DFT-HSE06 run on Li2AuF5 in I4/mcm, tetragonal finished: heat of formation = -2.06 eV/atom
r2SCAN+U run on Mn2Tc3O8 in R3m, rhombohedral finished: heat of formation = -1.76 eV/atom
r2SCAN+rVV10 run on Cs3HgBr5 in I4/mcm finished: heat of formation = -1.58 eV/atom
DFT-PBE run on CuO in P42/mmc finished: heat of formation = -0.57 eV/atom [experimental value: CuO (tenorite, C2/c): formation enthalpy -157.3 kJ/mol (298 K)]
r2SCAN+U run on LiAlV4O6 in C2/m, monoclinic finished: heat of formation = -2.40 eV/atom
HSEsol run on TlAlTe2 in I-42d, tetragonal finished: heat of formation = -0.46 eV/atom
DFT-r2SCAN run on ordered Cs0.5Rb0.5F in Fd-3m, cubic finished: heat of formation = -2.86 eV/atom
r2SCAN+rVV10 run on Cs2Zn3Si2Se8 in C2 finished: heat of formation = -0.86 eV/atom